DFT results

1. gadolinium titanate (Gd2Ti2O7) [C2/m], (110) slab, O termination above O and Gd: r2SCAN meta-GGA E_surf 1.1 J/m2
2. Sr2Sb2O7 [Imma], (001) surface, ending in half a plane of O over half a plane of Sr2Sb2, half a plane of O and O: r2SCAN meta-GGA E_surf 1.6 J/m2
3. C26H22Bi2Br6S4 [P-1], (-113) surface, ending in Br (out of H4Br) over H, H2S, 4 H (out of H4Br) and 2 C: r²SCAN+rVV10 E_surf 0.2 J/m2
4. CsTmCdTe3 [Cmcm], (021) surface, ending in half a plane of Tm over Te: r²SCAN+rVV10 E_surf 0.5 J/m2
5. Ca4HfN4 [P-1], (01-1) slab, Ca termination above N: r2SCAN meta-GGA E_surf 1.1 J/m2
6. SrLaMnTaO6 [Pc], (010) surface, ending in O over O: r²SCAN+U E_surf 1.2 J/m2
7. CdIn4Sb4S [R3m], (11-20) slab, CdIn4Sb4S termination above CdIn4Sb4S: r²SCAN+rVV10 E_surf 0.5 J/m2
8. MoP2 [Cmc21], (100) surface, ending in half a plane of MoP2 over MoP2: r2SCAN meta-GGA E_surf 2.1 J/m2